Calculated properties

According to harmonic transition-state theory on rev-vdW-DF2, the reaction Ru(C2H5)Cp(CO)2* → Ru(cyclo[CCHCHCHCH])(C2H5)(CO)2* + H* on Ru(0001) precovered with 5.0 C2H5 per nm² (1.59 nm² cell) (remark: this method missed its lab check on clean surfaces' barriers; the layer rearranges into a higher form than its reference, and a lower one may exist; the search may have missed a lower arrangement of the layer; any barrier to entering the layer is left out; may be too fast, as any rise to the separated fragments isn't counted) has a log10 of the reaction probability per collision from the gas (300 °C, if the layer doesn't block it) of -1.3.